Q: What does RPBE//rev-vdW-DF2 give for the reaction RuO(chd)* → Ru(chd)* + O* on Ru(0001) (chd: 1,3-cyclohexadiene) (remark: the barrier may be far too high, as the path may not begin at the reactant's lowest pose; the top lies below the separated reactants or products)?
A: The barrier height from the adsorbed reactant to the transition state is -0.06 eV.

Q: What does r2SCAN+rVV10//rev-vdW-DF2 give for the decomposition of surface-bound MoO<sub>2</sub>(C<sub>2</sub>H<sub>5</sub>)I to surface-bound MoO<sub>2</sub>(C<sub>2</sub>H<sub>4</sub>)I and hydrogen adatom on Mo(110) (remark: the same calculation in rev-vdW-DF2 missed its lab check)?
A: The barrier height from the adsorbed reactant to the transition state is 0.54 eV.

Q: What does optB88-vdW//rev-vdW-DF2 give for the elementary step SiF<sub>2</sub>I<sub>2</sub>* → SiF<sub>2</sub>I* + I* at the Co/Si-terminated (100) surface of CoSi (remark: the same calculation in rev-vdW-DF2 missed its lab check)?
A: The barrier height from the adsorbed reactant to the transition state is 0.10 eV and the TS energy vs. gas-phase reactant is -1.19 eV.

Task: estimate the RPBE//rev-vdW-DF2 result for the reaction CH3NCH2* → CH3NCH* + H* on Al/Ni-terminated NiAl(110).
Answer: barrier height from the adsorbed reactant to the transition state 0.52 eV and TS energy vs. gas-phase reactant 0.36 eV